First-principles data

low-density amorphous InGaZnO4 (5.24 g/cm³), O atom (bonded to 2 Ga and 1 Zn; 2.91 Å from the defect) at an O vacancy holding one H (charge +1; as H on metal; the missing O was bonded to 2 In and 1 Zn; nearest metals In at 2.0 Å, In at 2.1 Å, Zn at 2.2 Å, Zn at 3.1 Å and Ga at 3.2 Å)
functional: r²SCAN
remark: not checked against measurements; a learned potential made the glass; without the cell's charged background, about 0.2 eV higher per unit of positive charge; with the core hole its sign may differ
O 1s BE shift (initial state only) vs. mean O BE of the defect-free film: -0.05 eV
ΔE_B(O 1s, initial state) with respect to the same site in the defect-free cell: 0.22 eV

Si–H bond scission by OH⁻(aq) in the SiGe model cluster Si(GeH3)(SiH3)2–H, microsolvated by 3 extra waters, 1 mol/L etchant, associative route, not the most favorable path found
functional: r2SCAN-D4/SMD//B3LYP-D4
remark: this method missed its lab check
Gibbs free energy barrier at 25 °C (largest rise from the reactants or any preceding minimum): 74.6 kJ/mol

non-crystalline SiOCN with 11 atom % H (represented by Si40O40N18C10H14), reaction Si-C + HF → Si-F + H-C of one molecule with one Si-C bond, one representative bond, r = 1.86 Å, attacked atom Si (neighbors O ×2, N ×1, C ×1), leaving atom C (neighbors H ×2, Si ×2, angles to the bond 109°/110°/112°)
functional: r2SCAN on r2SCAN+rVV10 geometries
remark: not checked against measurements; the glass is a bond-switching model
encounter complex energy relative to the infinitely separated molecule and glass: -0.07 eV

clean W(110), reaction Mo(CO)6 → Mo(CO)6* (between the inhibitors) at a full inhibitor layer of (dimethylamino)trimethylsilane (bound by SiMe3(NMe2) → SiC5H14N* + ½ H2; 2.0 per nm²), slab cell with a surface area of 1.48 nm²
functional: r2SCAN+rVV10
remark: not checked against measurements; the inhibitors move aside, over an unknown barrier; the top may be a constrained point on the way into the layer
energy of the transition state with respect to the separated reactants: -0.55 eV